Simulation summary

We ran optB88-vdW on a Sb atom occupying a Mo lattice site in AlMoNTi in P6$_{3}$mc, #186 (1 out of 8) (remark: doubtful: it includes the strain energy of another functional's geometry) and found that its substitution energy is 3.62 eV.
When Zn substituting for Cd (site 2 of 2) in Cd2HgSe3 in R3 (1 in 8) is calculated with LDA (remark: doubtful: it includes the strain energy of another functional's geometry), the substitution energy is -0.19 eV.
When Hg substituting for Al in AgAlTe2 in I-42d (1 in 8) is calculated with PET-OMat-S (machine-learned potential), the substitution energy is 1.06 eV.
We ran vdW-DF2 on Sb substituting for Zn in stannite Cu2ZnGeSe4 in I-42m (1 in 4) and found that its substitution energy is 1.86 eV.
When a vanadium atom occupying a Mn lattice site (site 3 of 3) in La$_{2}$Mn$_{3}$P$_{4}$Rh in P$\bar{4}$m2, #115 (1 out of 9) is calculated with WC (remark: doubtful: it includes the strain energy of another functional's geometry), the substitution energy is -0.15 eV.
When As substituting for S (site 4 of 4) in Ta2NbWS8 in Pmm2 (1 in 32) is calculated with HSE06+D3(BJ) (remark: doubtful: it includes the strain energy of another functional's geometry), the substitution energy is 2.56 eV.
We ran SevenNet-l3i5 (machine-learned potential) on In substituting for Pb (site 3 of 4) in MgPb7Se8 in P-1 (1 in 14) and found that its substitution energy is 0.28 eV.
We ran r²SCAN+SOC on a Cd atom occupying a Ga lattice site in GaPPt$_{5}$ in P4/mmm, #123 (1 out of 4) (remark: doubtful: it includes the strain energy of another functional's geometry) and found that its substitution energy is 0.45 eV.
We ran MS1 on Cd substituting for Bi in Sr2Bi2O5 in P21/c (1 in 8) (remark: doubtful: it includes the strain energy of another functional's geometry) and found that its substitution energy is 2.01 eV.
When a Pb atom occupying a Ga lattice site (site 2 of 2) in Al$_{3}$Ga$_{4}$P$_{7}$ in Imm2, #44 (1 out of 8) is calculated with PET-MAD-S 1.6 (machine-learned potential), the substitution energy is 1.93 eV.
We ran HSE06 on a Zn atom occupying a Cd lattice site in cadmium diarsenide in I4$_{1}$22, #98 (1 out of 8) (remark: doubtful: it includes the strain energy of another functional's geometry) and found that its substitution energy is 0.01 eV.
When a Cu atom occupying a Rh lattice site in Ge$_{2}$Rh$_{4}$Y in P4$_{2}$/mnm, #136 (1 out of 16) is calculated with PBEsol, the substitution energy is 0.51 eV.
We ran r²SCAN+SOC on B substituting for P (site 2 of 2) in Ta5As2P3 in P-6m2 (1 in 9) (remark: doubtful: it includes the strain energy of another functional's geometry) and found that its substitution energy is 2.52 eV.
When a Bi atom occupying a Sn lattice site in SnTi$_{3}$ in Pm$\bar{3}$m, #221 (1 out of 8) is calculated with r2SCAN, the substitution energy is 0.72 eV.
We ran r2SCAN on a Sn atom occupying a Sb lattice site (site 1 of 2) in Sb$_{3}$Sc$_{4}$Se in Cmmm, #65 (1 out of 12) and found that its substitution energy is 0.95 eV.
We ran TM on an As atom occupying a Sn lattice site in Cu3Au-type Ni$_{3}$Sn (1 out of 8) and found that its substitution energy is 0.17 eV.
We ran rev-vdW-DF2 on O substituting for Se in Sb2S2Se in R3m (1 in 7) and found that its substitution energy is -1.07 eV.
We ran HSE06 on a Ga atom occupying a Zn lattice site (6-fold site) in SrZn$_{5}$ in P6/mmm, #191 (1 out of 30) and found that its substitution energy is -0.11 eV.
When a Bi atom occupying a Te lattice site in CdPb$_{2}$SeTe$_{2}$ in P$\bar{3}$m1, #164 (1 out of 8) is calculated with HSE06 (remark: doubtful: it includes the strain energy of another functional's geometry), the substitution energy is 1.83 eV.
We ran LDA on a Pd atom occupying a Cu lattice site in Ba$_{2}$CuO$_{3}$ in Immm, #71 (1 out of 5) (remark: doubtful: it includes the strain energy of another functional's geometry) and found that its substitution energy is -0.27 eV.
When a S atom occupying a Te lattice site (next to 1 Ga and 2 In) in Ga$_{7}$InSe$_{6}$Te$_{2}$ in P1, #1 (1 out of 4) is calculated with PBEsol+D3(BJ) (remark: doubtful: it includes the strain energy of another functional's geometry), the substitution energy is -1.18 eV.
We ran vdW-DF-cx on Zr substituting for La in La2Rh3AuSb4 in C222 (1 in 6) (remark: doubtful: it includes the strain energy of another functional's geometry) and found that its substitution energy is 2.76 eV.
When a N atom occupying an O lattice site (site 1 of 3) in FFeO$_{3}$Se in P2$_{1}$/c, #14 (1 out of 24) is calculated with r²SCAN+rVV10 (remark: not the ground state; doubtful: it includes the strain energy of another functional's geometry), the substitution energy is 4.14 eV.
We ran r2SCAN on a Ge atom occupying a Sn lattice site (site 4 of 4) in Mg$_{2}$Sn$_{4}$Sr in P$\bar{1}$, #2 (1 out of 16) and found that its substitution energy is 0.09 eV.
We ran LDA on a Fe atom occupying a Co lattice site in Al$_{5}$CoNb in P4/mmm, #123 (1 out of 4) (remark: doubtful: it includes the strain energy of another functional's geometry) and found that its substitution energy is 0.36 eV.
When a Na atom occupying a Ca lattice site (6-fold site) in Ca$_{3}$Cu$_{2}$ in P4/mbm, #127 (1 out of 18) is calculated with r2SCAN, the substitution energy is 0.71 eV.
When Zn substituting for Ta in Ta3Sn in Pm-3n (1 in 24) is calculated with optPBE-vdW, the substitution energy is 0.51 eV.
When Sn substituting for Ga (site 1 of 2) in Ga4Al2P3As3 in P-4m2 (1 in 16) is calculated with r²SCAN+D3(BJ) (remark: doubtful: it includes the strain energy of another functional's geometry), the substitution energy is 1.89 eV.
We ran PBEsol on Cd substituting for Al in U3Fe2NiAl3 in P-62m (1 in 9) (remark: doubtful) and found that its substitution energy is 1.28 eV.
We ran PET-OMat-S (machine-learned potential) on a Si atom occupying an As lattice site in NiAs-type aluminium arsenide in P6$_{3}$/mmc, #194 (1 out of 36) and found that its substitution energy is 1.18 eV.
We ran r2SCAN on a Sc atom occupying a Ti lattice site (site 1 of 3) in Sn$_{2}$Ti$_{5}$ in C2/m, #12 (1 out of 20) and found that its substitution energy is 0.03 eV.
We ran HSE06 on an In atom occupying an Y lattice site (site 1 of 2) in C-type yttrium sesquioxide (1 out of 16) (remark: doubtful: it includes the strain energy of another functional's geometry) and found that its substitution energy is 5.53 eV.